Computed values

Mn5Ni (space group Amm2); r2SCAN-L (remark: doubtful: it includes the strain energy of another functional's geometry); enthalpy of formation 0.11 eV/atom
C6H6Br2N2O (space group P-1); r2SCAN0; calculated minimum vertical band gap 4.333 eV